DFT results

Task: estimate the MACE-MPA-0 (machine-learned potential) result for TiNi2 (space group Fd-3m).
Answer: atomic volume 13 Å3/atom

Task: estimate the DFT (r2SCAN) result for GaIn4As2Sb3 (space group I-4m2, tetragonal).
Answer: cell parameter a 4.462 angstrom, cell parameter along the c axis 31.32 angstrom, crystal density 5.559 g cm⁻³, average nearest-neighbor distance 2.705 angstrom, distance from gallium to the closest atom in its first coordination shell 2.561 angstrom and longest center-to-vertex distance in the Ga coordination polyhedron 2.561 angstrom